Calculated properties

* hexagonal WP(10$\bar{1}$0) surface (space group P6$_3$mc, no. 186), 7.8 Å slab: PBEsol DOS near E$_F$ (about ±0.4 eV) 0.834 states/eV per atom